Calculated properties

At the HSE06 level, the (100) surface of Au3AgIn5 (space group I-4m2) (6.9 Å film) shows a calculated E$_{gap}$ of 0.00 eV.
According to HSE06, Ga$_{4}$NP$_{2}$Sb (space group Fmm2, no. 42) has a calculated E$_{gap}$ of 1.69 eV.
At the HSE12s level, gallium arsenate (space group C222$_{1}$, no. 20) shows a calculated E$_{gap}$ of 5.88 eV.
According to HSE06, the (11$\bar{2}$0) surface of Al$_{3}$AgNi (space group R3m, no. 160) (8.5 Å film) has a calculated E$_{gap}$ of 0.00 eV.
At the HSE06 level, Ni$_{4}$Pt (space group I4/m, no. 87) shows a calculated E$_{gap}$ of 0.00 eV.
According to HSE12, the (001) surface of BaAg2GeS4 (space group I222) (8.0 Å film) has a calculated E$_{gap}$ of 3.15 eV. In the lab, bulk BaAg2GeS4 (tetragonal, I-42m) shows a band gap of 2.02 eV.
According to HSE06, the (11$\bar{2}$0) surface of IrLaSbO$_{6}$ (space group P312, no. 149) (5.3 Å film) has a calculated E$_{gap}$ of 2.01 eV.
According to r²SCAN, the (010) surface of VCa$_{2}$O$_{4}$ (space group Pbam, no. 55) (4.6 Å film) has a calculated E$_{gap}$ of 1.35 eV.
According to QSGW, Al$_{4}$PN$_{3}$ (space group Pm$\bar{3}$m, no. 221) has a calculated E$_{gap}$ of 2.28 eV.
According to HSE06, the (010) surface of InZnBa (space group C2/m, no. 12) (7.5 Å film) has a calculated E$_{gap}$ of 0.00 eV.
At the HSE06 level, the (010) surface of FeCr2Se4 (space group C2/m) (3.6 Å film) (remark: doubtful) shows a calculated E$_{gap}$ of 0.56 eV.
At the HSE06 level, the (110) surface of Nb$_{2}$Ta$_{4}$C$_{5}$ (space group C2/m, no. 12) (4.5 Å film) shows a calculated E$_{gap}$ of 0.00 eV.